Simulation summary

HSE06 on r²SCAN geometries gives an O atom (bonded to 2 In and 1 Ga; 3.82 Å from the defect) at an O vacancy (charge 0; the missing O was bonded to 1 Ga and 2 Zn; nearest metals Ga at 1.5 Å, Zn at 1.5 Å, Zn at 2.2 Å, Ga at 3.2 Å and Ga at 3.6 Å) in amorphous InGaZnO4 (remark: such values missed their lab check; a learned potential made the glass) a quadrupole coupling C_Q of ¹⁷O of -4.96 MHz.

PBEsol ΔSCF on r²SCAN+rVV10 geometries predicts that a surface Ti atom (bonded to 2 H and 8 Si, and to C of the adsorbate; level with the adsorbate-free surface's top heavy atom) beside intact adsorbed Pt(MeCp)Me3 on clean C54-TiSi2(001) (at a coverage of 0.64/nm²) (remark: its lab check passed, but had no case like this; the thin slab distorts; the surface is metastable, as it has a lower form; partly dissociated, with a bond stretched by over 18%; its calibration, in a metal, may not carry over; at best metastable, as a reacted form is lower) has a core-level Ti 2p3/2 binding energy (from the Fermi level, calibrated to one measured line) of 453.99 eV.

r²SCAN-D4//ωB97X-D3(BJ) predicts that the gas-phase dissociative ionization e⁻ + InH(NEtMe) → In(NEtMe) + H⁺ + 2 e⁻ (remark: not checked against measurements) has a thermochemical threshold energy at 0 K of 14.78 eV.

optB88-vdW//rev-vdW-DF2 gives the loss of one H atom from adsorbed CH3OH to the Mo(110) surface, leaving CH3O* and H* (remark: the same calculation in rev-vdW-DF2 missed its lab check) an activation barrier from the adsorbed reactant of 0.28 eV and an energy of the transition state relative to the gas-phase reactant of -0.59 eV.

r²SCAN+rVV10 predicts that a surface Al atom (bonded to 3 N, and to O of the adsorbate; 0.1 Å above the adsorbate-free surface's top heavy atom) beside reacted MoO2Cl2 (split into ClMoO2 (on Al and N) and Cl (on Al)) on bare AlN(10-10) (coverage 1.08 per nm²) (remark: other products may be lower) has a shortest bond length Al-N of 1.87 Å, a longest bond length Al-N of 1.95 Å and a bond length Al-O (to the adsorbate) of 1.75 Å.

r²SCAN+rVV10//rev-vdW-DF2 predicts that Ti(NH2)Cl on N/Ti-terminated TiN(100) (remark: the same calculation in rev-vdW-DF2 missed its lab check) has a formation energy (against Ti(s), HCl(g), NH3(g) and H2(g)) of -3.20 eV.

CCSD(T) with measured sublimation enthalpies and rev-vdW-DF2's formation energy of the solid predicts that the reaction MoCl4(gas) + 4/3 Si3H8(gas) ⟶ MoSi2(solid) + 2 SiCl2(gas) + 16/3 H2(gas) has a reaction enthalpy at 298 K of -3.01 eV.

transition-state theory on optB88-vdW//r²SCAN+rVV10 gives tetrakis(dimethylamido)hafnium adsorbed on a full inhibitor layer of HCOOH (bound by HCOOH → CHO2* + ½ H2; 7.6 per nm²) on bare ruthenium(0001) (surface cell area 1.57 nm²) (remark: not checked against measurements; with estimated vibrations) a Arrhenius activation energy of molecular desorption (250 °C) of 1.00 eV, a log10 of the rate constant of molecular desorption in s⁻¹ (150 °C) of 7.1, a log10 of the rate constant of molecular desorption in s⁻¹ (250 °C) of 9.5 and a log10 of the rate constant of molecular desorption in s⁻¹ (350 °C) of 11.0.

PBEsol predicts that randomly distributed O interstitials in Al3Zr (zirconium trialuminide) in I4/mmm, no. 139 (Al3Zr-type structure, defect concentration 5.8 per 100 sites of the host lattice) has a density of states at the Fermi level of 0.31 states/(eV atom).

transition-state theory on r²SCAN+rVV10 gives the reaction Al-O + NH3 → Al-NH2 + H-O of one molecule with one Al-O bond in amorphous-phase Al2O3 (for cleavage of one 1.83 Å bond selected for a low transition-state energy, where the attacked Al has 5 O neighbors and the departing O has 3 Al neighbors, with angles of 118° and 148° to the bond at that O) (remark: not checked against measurements; a learned potential made the glass; other bonds change too; may be several orders of magnitude too high; the search is unsure in glasses with a metal; includes a lasting rearrangement of the glass; no tunnelling or back reaction) a log10 of the rate per bond in s⁻¹ (in equilibrium with the gas at 1 bar, 25 °C) of -2.2.

r²SCAN-D4//PBE0-D3(BJ) gives the gas-phase reaction Ge(OiPr)4 → GeH(OiPr)3 + Me2CO (remark: not checked against measurements) an activation enthalpy at 298 K (one step) of 217.8 kJ/mol.

HSE06 predicts that a vacant hafnium site in monoclinic hafnia (charge -1, spin 1/2, about C1 symmetry, nucleus: Hf with 7 O at 1.91 to 2.73 Å, 2.73 Å from the atom with the most spin) (remark: the state is in doubt; the isotropic part lacks core polarization) has an isotropic ¹⁷⁷Hf hyperfine coupling a of -4.08 MHz and an axial ¹⁷⁷Hf hyperfine coupling b (A∥ = a + 2b) of -0.19 MHz.

CCSD(T)//ωB97X-D3(BJ) predicts that F⁻ production by DEA to gas-phase MoSF2 with MoSF as the neutral fragment (remark: not checked against measurements; some of this molecule's thresholds have a large triples correction) has a thermochemical threshold energy at 0 K of 1.94 eV.

HSE06 on r²SCAN geometries gives an O atom (bonded to 4 Zn at 1.94 to 2.00 Å) in amorphous indium gallium zinc oxide with an atomic ratio of In:Ga:Zn = 1:1:4 (defect-free, melt-quenched sample 1) (remark: such values missed their lab check; a learned potential made the glass) a quadrupole coupling C_Q of ¹⁷O of -1.73 MHz.

ωB97M-V without VV10//ωB97X-D3(BJ) predicts that gaseous nPrCOOH (name: butyric acid) has a dipole moment of 1.54 D and a mean static electronic polarizability of 8.67 Å³.

r²SCAN+rVV10//rev-vdW-DF2 gives NiI adsorbed on Si-terminated NiSi2(111) (remark: the same calculation in rev-vdW-DF2 missed its lab check) a formation energy (against Ni(s), HI(g) and H2(g)) of -1.80 eV.

HSE06 ΔSCF on r²SCAN+rVV10 geometries predicts that a surface Zr atom (bonded to 6 O, and to N of the adsorbate; 1.5 Å below the adsorbate-free surface's top heavy atom) beside intact adsorbed SiMe2(NMe2)2 on hydroxylated monoclinic ZrO2(-111), with 4.5 bridging OH per nm² (coverage 0.75 per nm²) (remark: its lab check passed, but had no case like this; its calibration, in a metal, may not carry over; a bond of the surface opens; less sure for a transition metal in a compound) has a core-level Zr 3d5/2 binding energy (from the vacuum level of the adsorbate-free surface, calibrated to one measured line) of 185.97 eV.

r2SCAN gives an O atom (bonded to 2 In and 1 Ga; 2.30 Å from the defect) at an O vacancy (charge +2; the missing O was bonded to 2 In and 1 Ga; nearest metals In at 2.3 Å, Ga at 2.4 Å, In at 2.4 Å, In at 2.7 Å and Ga at 3.5 Å) in amorphous indium gallium zinc oxide with an atomic ratio of In:Ga:Zn = 2:1:1 (remark: such values missed their lab check; a learned potential made the glass; includes a lasting rearrangement of the glass) a quadrupole coupling C_Q of ¹⁷O of 4.92 MHz and a field-gradient asymmetry η of 0.25.

scalar-relativistic Hartree-Fock predicts that an isolated V⁰–Re⁰ atom pair (energies in the center-of-mass system, collision at zero impact parameter, lowest state found) (remark: not checked against measurements; lacks spin-orbit coupling, which matters here) has a distance of closest approach (at 10 eV) of 1.567 Å, a distance of closest approach (at 30 eV) of 1.298 Å and a distance of closest approach (at 100 eV) of 1.053 Å.

LDA predicts that a parallel bilayer of PtS2 on GaS in AbbA AbC stacking (stacking written from the bottom layer up, anion sites capitalized, lattice mismatch fully accommodated by strain) (remark: not checked against measurements) has an energy relative to AbbA BcA stacking of 74.55 meV per unit cell, an interlayer spacing between the facing atomic planes of 3.681 Å and an electrostatic potential step (vacuum above minus below) of -58.9 mV.

HSE06 predicts that Rh5Zr3 in Cmcm, no. 63 (crystal structure from r²SCAN, cell edges b, c, a in order of increasing length) has a ballistic conductance per area (across the (111) plane) of 0.286 ×10¹⁵ S/m².

LAK on r²SCAN geometries gives a Ga atom (neighbours O at 1.83, 1.85, 1.85 and 1.89 Å; nearest metal Ga at 3.13 Å; 4.19 Å from the defect) at an O vacancy (charge +1; the missing O was bonded to 3 Ga; nearest metals Ga at 1.8 Å, Ga at 1.8 Å, Ga at 2.6 Å, Ga at 3.5 Å and Ga at 3.5 Å) in amorphous Ga-Zn oxide (Ga:Zn = 2:1) (remark: a learned potential made the glass; this form is never the stable one in HSE06) a net s spin on the atom (in its PAW sphere) of 0.001 electrons, a net p spin on the atom (in its PAW sphere) of 0.001 electrons and a net d spin on the atom (in its PAW sphere) of 0.001 electrons.

RPBE//r²SCAN+rVV10 predicts that the removal of one surface atom as Pt(g) on adsorbate-free Pt(110) (0.87 nm² supercell) (remark: not checked against measurements; an upper bound; its electronic state is in doubt; r2SCAN+rVV10's magnetism here may be an artefact) has a removal energy (at the easiest site found, with any ligands taken from the surface) of 4.68 eV.

PBEsol gives the band of the Si-H stretch of SiH bonded to three Si (one mode per cell) at the reacting site after the step SnH4(g) → SnH3* + H* (at the two atoms of one dimer (bare Si and bare Si)) on adsorbate-free Si(001)-(2x1) (2.4 nm² surface cell) (remark: not checked against measurements; the product may have lower forms; rough, from few k-points) an infrared intensity (per cell, summed over both in-plane directions) of 11 km/mol.

CCSD(T)//ωB97X-D3(BJ) predicts that the gas-phase dissociative electron attachment e⁻ + C3H8 → iPr + H⁻ (parent molecule: propane) (remark: not checked against measurements) has a thermochemical threshold energy at 0 K of 3.43 eV.

r²SCAN-D4//ωB97X-D3(BJ) gives gaseous HBr (name: hydrogen bromide) (remark: not checked against measurements) an adiabatic ionization energy of 11.54 eV.

r²SCAN ΔSCF on HSE06 geometries gives a Si atom (bonded to 4 N at 1.70 to 1.80 Å; 1.8 Å from the defect's centre; 2.6 Å into the amorphous Si3N4 from the interface at the metal face (0001) of Al0.25Ga0.75N) at an N dangling bond (backed by two Si) (charge -1; 3.2 Å into the amorphous Si3N4 from the interface at the metal face (0001) of Al0.25Ga0.75N) in a stack of Al0.25Ga0.75N/Si3N4 heterostructure formed on the polar surfaces of Al0.25Ga0.75N (remark: atoms' shifts narrowly missed their lab check; one small model of the interface; the defect has rebonded away from its first site; the frozen core made Si's shifts 12% too large in test molecules) a core-level Si 2p binding-energy shift (relative to the mean line inside the amorphous Si3N4 without the defect) of -0.68 eV.

r²SCAN+rVV10 gives tantalum cluster (n = 6) on a bare GaN(10-10) substrate (lowest-energy flat-lying configuration) (remark: the flat form isn't level) a shortest Ta-Ta distance within the cluster of 2.40 Å, a shortest distance to a surface N atom of 1.89 Å, a net Bader charge on the cluster of 2.73 e, a net Hirshfeld spin moment on the cluster of 1.8 μB and an adhesion energy against the free cluster frozen in this shape (positive if bound) of 16.97 eV.

transition-state theory on r²SCAN+rVV10 (no better than guessing on published processes) gives the initial uptake of (2,4-dimethylpentadienyl)(ethylcyclopentadienyl)ruthenium with no inhibitor on clean Ru(0001) surface versus an a-TiO2 surface with 4.1 OH groups per nm² (precursor supplied at 10 Pa) (remark: this method missed its lab check on sticking probabilities; first steps on ideal surfaces, not a film's selectivity; one patch of a glass that a learned potential made; this approach missed its lab check on selectivity; uptake on Ru(0001) may be too high; uptake on TiO2 may be too low) a log10 of the uptake rate on Ru(0001) over that on TiO2 (250 °C) of 5.1 and a log10 of the uptake rate on Ru(0001) over that on TiO2 (350 °C) of 4.2.

r²SCAN + a Boltzmann size-effect model gives NiB (nickel monoboride) in Cmcm, no. 63 ((100) surface orientation, in-plane transport direction orthogonal to [001], no grain boundaries, purely diffuse surface scattering) (remark: not checked against measurements; its bulk resistivity comes from a calculation that missed its lab check) a square-wire resistivity at 295 K (5 nm wide) of 37.0 μΩ cm, a square-wire resistivity at 295 K (10 nm wide) of 22.7 μΩ cm and a square-wire resistivity at 295 K (20 nm wide) of 15.7 μΩ cm.

r2SCAN gives vacancy-mediated migration of tungsten in NiAl (nickel monoaluminide) in Pm-3m, no. 221 (replacing nickel, with a nickel-site vacancy as its partner) (remark: not checked against measurements) a solute-vacancy binding energy (positive if they attract) of 0.12 eV.

r2SCAN predicts that interstitial hydrogen paired with interstitial hydrogen in ZrSiO4 (zirconium orthosilicate) in I4_1/amd, no. 141 (energetically preferred configuration in each charge state) (remark: the pair may not be bound; not checked against measurements) has a lowest principal value of the elastic dipole (positive if it expands the crystal) (charge +2, Fermi level at the valence band top) of 4.0 eV, a middle principal value of the elastic dipole (positive if it expands the crystal) (charge +2, Fermi level at the valence band top) of 6.2 eV and a highest principal value of the elastic dipole (positive if it expands the crystal) (charge +2, Fermi level at the valence band top) of 7.0 eV.